We ran DFT (PBE) on monoclinic In5P2AsBi2 (Cm, #8) (remark: doubtful: it includes the strain energy of another functional's geometry) and found that its ΔHf is -0.08 eV/atom.
When hexagonal ZrLu2Ba (P-6m2, #187) is calculated with PET-MAD-S 1.6 (machine-learned potential), the ΔHf is 0.20 eV/atom.
We ran DFT (PBEsol) on monoclinic Sn2GeSeTe2 (P21/m, #11) (remark: doubtful: it includes the strain energy of another functional's geometry) and found that its ΔHf is -0.24 eV/atom.
We ran r2SCAN+rVV10 on trigonal ZrSSe (P3m1, #156) (remark: doubtful: it includes the strain energy of another functional's geometry) and found that its ΔHf is -1.71 eV/atom.